Pt5HgP (platinum mercury phosphide) in P4/mmm, under biaxial strain of +3.6% in the (001) plane | SevenNet-l3i5 (machine-learned potential) | mean atomic volume: 16.8 Å3/atom
spinel Rh2MgO4 in Fd-3m | DFT-r2SCAN | shear modulus (VRH average): 57.53 GPa | E_Hill: 156.6 GPa | C11: 246.7 GPa | C12: 159.0 GPa | C44: 68.99 GPa
Sr2HfTiO6 (strontium hafnium titanium oxide) in Pmm2 | DFT-PBE (remark: doubtful: it includes the strain energy of another functional's geometry) | E_f: -3.27 eV/atom
Co2PtNiSi4 (cobalt platinum nickel silicide) in Pm, [010] axis strained uniaxially by -1.2% | SevenNet-l3i5 (machine-learned potential) | mean atomic volume: 12.8 Å3/atom
Sc2LaAlO6 (scandium lanthanum aluminum oxide) in R3, P = 9 GPa | DFT-PBE | CBM effective mass: 1.35 m_e
zinc-blende SiGe in F-43m | SCAN | E_f: 0.03 eV/atom
NbPtSi (niobium platinum silicide) in F-43m | DFT-PBEsol | D_calc: 9.990 g/cm³ | mean NN distance: 2.574 Å | unit cell dimension a: 5.945 Å | mean Nb-site bond distance (CN = 4): 2.574 Å
TiSnS4 (titanium tin sulfide), sheet | DFT-PBE | unit cell dimension a: 3.549 Å | b-axis length: 6.295 Å | mean NN distance: 2.485 Å | geometric thickness (center to center of the outermost atoms): 2.905 Å
Ca2Sb2Te5 in P-3m1 | PBE+D3(BJ) | mh* (harmonic average over directions): 0.189 m_e
GeSi3 in Fmm2, +1% biaxial strain in the (100) plane | PET-MAD-S 1.6 (machine-learned potential) | E(ε) − E(0): 2.137 meV atom⁻¹ | direction-averaged in-plane stress σip (positive for tension): 1.552 GPa
W2MoN3 in Imm2, +2.4% biaxial strain in the (001) plane | SevenNet-0 (machine-learned potential) | E(ε) − E(0): 18.41 meV atom⁻¹ | direction-averaged in-plane stress σip (positive for tension): 11.21 GPa
FeBiLaScO6 in R3, under biaxial strain of +2.4% in the (0001) plane | DFT-HSE06 | calculated band gap: 3.35 eV